CuNi3Y2 in #194 / r²SCAN / ħω_p: 3.24 eV / Fermi velocity v_F (rms): 3.69 ×10⁵ m/s / product of resistivity and mean free path: 18.2 ×10⁻¹⁶ Ω m² / smallest principal plasma frequency: 2.82 eV / highest plasma frequency ω_p in any direction: 3.96 eV / product of bulk resistivity and mean free path (ρ_0λ) along the optimal axis: 12.4 ×10⁻¹⁶ Ω m²
Mn4VSc in #160 / r²SCAN / Sc magnetic moment: -0.22 μB / V magnetic moment: -2.50 μB